{"formula": "CaCdAsH", "sg": "P63mc", "xc": "r2SCAN meta-GGA", "remark": "without LO-TO splitting", "top optical phonon [cm⁻¹]": 1359}
{"formula": "Nb₄Ru", "sg": "I4/m", "xc": "PET-MAD-S 1.6 (machine-learned potential)", "remark": "without LO-TO splitting", "top optical phonon [cm⁻¹]": 222}
{"formula": "BaAu₂SnTe₄", "sg": "I222", "xc": "MACE-MPA-0 (machine-learned potential)", "volume [Å³ per atom]": 36.7}
{"formula": "A15 V₃Ir", "xc": "PET-OMAD-S (machine-learned potential)", "lowest optical phonon at the zone centre (negative if imaginary) [cm⁻¹]": 130.7}
{"formula": "4H-germanium", "case": "-0.8% axial strain in the [112̄0] direction", "xc": "DFT (PBEsol)", "energy relative to the unstrained cell [meV/atom]": 0.557, "uniaxial stress, positive in tension [GPa]": -0.918}
{"formula": "In₂GaAl₂Sb₅", "sg": "I4̄m2", "xc": "evGW@r²SCAN", "calculated smallest direct gap [eV]": 1.179}
{"formula": "Sn₃TeSe₈", "sg": "R3̄m", "xc": "r²SCAN+D3(BJ)", "lattice constant a [Å]": 7.702, "lattice constant c [Å]": 18.88, "density [g/cm³]": 5.729, "mean distance to the nearest neighbour [Å]": 2.723, "shortest distance from Sn to its first shell of neighbours [Å]": 2.715, "longest distance from Sn to its first shell of neighbours [Å]": 2.718}
{"formula": "LuPtGe₃", "sg": "I4mm", "case": "with the lattice vectors of LaPtGe₃", "xc": "DFT (PBEsol)", "resistivity times mean free path, ρλ (along c) [10⁻¹⁶ Ω m²]": 37.04}
{"formula": "BaSrCa₂Sb₂O", "sg": "I4mm", "case": "-1.2% isotropic strain within the (001) plane", "xc": "SevenNet-0 (machine-learned potential)", "lowest optical phonon at the zone centre (negative if imaginary) [cm⁻¹]": 52.02}
{"formula": "Ru₇Ir", "sg": "Cmm2", "xc": "GFN1-xTB (tight binding)", "volume [Å³ per atom]": 14.2}
{"formula": "Ge₂SnTeS₃", "sg": "Cm", "xc": "DFT (PBEsol)", "density [g/cm³]": 4.856, "mean distance to the nearest neighbour [Å]": 2.585, "lattice constant a [Å]": 14.53, "lattice constant b [Å]": 3.785, "lattice constant c [Å]": 6.603, "β of the conventional cell [°]": 113.2}
{"formula": "ZrSe₂Br₂", "sg": "C2/m", "case": "-3.6% isotropic strain within the (001) plane", "xc": "HSE06+D3", "remark": "doubtful: the result may have an error that comes from the set-up or the analysis", "strain normal to the (001) plane [%]": 2.682}
{"formula": "wurtzite cadmium(II) oxide", "case": "+1.5% isotropic strain within the (101̄0) plane", "xc": "DFT (PBEsol)", "energy relative to the unstrained cell [meV/atom]": 1.638, "mean in-plane stress, positive in tension [GPa]": 1.148}
{"formula": "CaMoN₂", "sg": "P6₃/mmc", "xc": "HSE06 hybrid DFT", "calculated band gap [eV]": 0.49}
{"formula": "ZnHfO₃", "sg": "Pnma", "xc": "M11", "calculated smallest direct gap [eV]": 10.97}
{"formula": "boron monoselenide", "sg": "R3̄m", "case": "+1.6% biaxial strain parallel to (0001), zero out-of-plane strain", "xc": "DFT-LDA", "energy relative to the unstrained cell [meV/atom]": 6.895, "mean in-plane stress, positive in tension [GPa]": 4.446}
{"formula": "TeSe₃O₁₂", "sg": "P2", "xc": "HSE06 hybrid DFT", "calculated band gap [eV]": 2.85}
{"formula": "Nb₄Rh₄SbAs₃", "sg": "P4̄3m", "xc": "DFT (PBEsol)", "lowest optical phonon at the zone centre (negative if imaginary) [cm⁻¹]": 56.09}
{"formula": "AlGeO₃", "sg": "P3̄1m", "xc": "MACE-MPA-0 (machine-learned potential)", "energy of formation [eV per atom]": -2.37}
{"formula": "NaHg₂GaS₄", "sg": "I4̄2m", "xc": "DFT (PBEsol)", "elastic Debye temperature [K]": 189.9}
{"formula": "Cd₂Si₂P₃As", "sg": "C2", "xc": "HSE06 hybrid DFT", "calculated smallest direct gap [eV]": 1.911}
{"formula": "Ag₂Sn₃", "sg": "P3̄m1", "xc": "HSEsol", "calculated band gap [eV]": 0.00}
{"formula": "SiGe", "sg": "P6̄m2", "case": "+1.2% shear, axes [0001] and [112̄0]", "xc": "PET-OMat-S (machine-learned potential)", "energy relative to the unstrained cell [meV/atom]": 0.462, "shear stress [GPa]": 0.563}
{"formula": "In₃Al₄P₇", "sg": "R3m", "case": "+3.6% axial strain in the [11̄00] direction", "xc": "r2SCAN meta-GGA", "energy relative to the unstrained cell [meV/atom]": 10.25, "uniaxial stress, positive in tension [GPa]": 4.057}